Mg₃Ni₃MnO₈ (space group No. 166) by r2SCAN+U => calculated least direct gap 2.77 eV